Calculated properties

| Formula | Symmetry | Functional | Unscreened intraband plasma energy [eV] | Lowest bare plasma energy over all polarisations [eV] | ħω of the lowest plasmon [eV] | Localised surface plasmon Q factor (−ε1/ε2) for 633 nm light | Solar absorptance of an opaque sample [%] | Luminous transmittance T_lum for a 10 nm thin film [%] |
|---|---|---|---|---|---|---|---|---|
| In3Ag2Ba3 | C2/m | DFT-r2SCAN | 3.01 | 2.04 | 8.83 | 0.64 | 38 | 42 |